{"formula": "AlZn2Y3", "sg": "P4/mmm", "xc": "r²SCAN", "absorptive part of the interband relative permittivity at 3 eV": 15, "absorptive part of the interband relative permittivity at 5 eV": 4.5}
{"formula": "Al12Mg16Y", "sg": "I-43m", "xc": "r²SCAN", "absorptive part of the interband relative permittivity at 0.5 eV": 133, "absorptive part of the interband relative permittivity at 0.75 eV": 77, "absorptive part of the interband relative permittivity at 1 eV": 65, "absorptive part of the interband relative permittivity at 1.25 eV": 70, "absorptive part of the interband relative permittivity at 1.5 eV": 59, "absorptive part of the interband relative permittivity at 2 eV": 27}
{"formula": "GaNi2Mg3", "sg": "Fd-3m", "xc": "r²SCAN", "absorptive part of the interband relative permittivity at 0.5 eV": 71, "absorptive part of the interband relative permittivity at 0.75 eV": 28, "absorptive part of the interband relative permittivity at 1 eV": 23, "absorptive part of the interband relative permittivity at 1.25 eV": 29, "absorptive part of the interband relative permittivity at 1.5 eV": 31, "absorptive part of the interband relative permittivity at 2 eV": 26}
{"formula": "AgCu7", "sg": "C2/m", "xc": "r²SCAN", "absorptive part of the interband relative permittivity at 0.5 eV": 11, "absorptive part of the interband relative permittivity at 0.75 eV": 2.9, "absorptive part of the interband relative permittivity at 1 eV": 1.3, "absorptive part of the interband relative permittivity at 1.25 eV": 0.64, "absorptive part of the interband relative permittivity at 1.5 eV": 0.43, "absorptive part of the interband relative permittivity at 2 eV": 6.9}